{"compound": "PbGeO3", "space_group": "R-3", "method": "HSE06+D3", "magnetization M [Bohr magnetons per atom]": 0.00}
{"compound": "LiHgPO4", "space_group": "P-421m", "method": "DFT (r2SCAN)", "magnetization M [Bohr magnetons per atom]": 0.00}
{"compound": "Y2TiAl3", "space_group": "R-3m", "method": "DFT (r2SCAN)", "magnetization M [Bohr magnetons per atom]": 0.00}
{"compound": "Nb2Pd", "space_group": "I4/mmm", "method": "DFT (r2SCAN)", "magnetization M [Bohr magnetons per atom]": 0.00}
{"compound": "NaScTe2", "space_group": "R-3m", "method": "hybrid DFT (HSE06)", "magnetization M [Bohr magnetons per atom]": 0.00}
{"compound": "Pd5Se4", "space_group": "P21/c", "method": "DFT (r2SCAN)", "magnetization M [Bohr magnetons per atom]": 0.00}
{"compound": "SrMg2Bi2", "space_group": "P-3m1", "method": "r²SCAN+rVV10", "magnetization M [Bohr magnetons per atom]": 0.00}
{"compound": "Ga4Se", "space_group": "I4/m", "method": "r²SCAN+rVV10", "magnetization M [Bohr magnetons per atom]": 0.00}